First-principles data

grain-boundary diffusion of Si along the Σ11 (113)[1-10] symmetric tilt boundary of fcc Cu by RPBE (remark: the same calculation in r2SCAN missed its lab check) → energy change on segregation from the lowest-energy site in bulk Cu (negative if energetically favourable) -0.06 eV